Calculated properties

r2SCAN gives Eu3Rh4Pb13 in Pm-3n, No. 223 a 11 component of the elastic stiffness tensor in Voigt notation of 108 GPa, a 12 component of the elastic stiffness tensor in Voigt notation of 43.6 GPa and a 44 component of the elastic stiffness tensor in Voigt notation of 21.0 GPa.

r2SCAN+rVV10 gives CuAlTe2 in Pm a 46 component of the elastic stiffness tensor in Voigt notation of -1.0 GPa.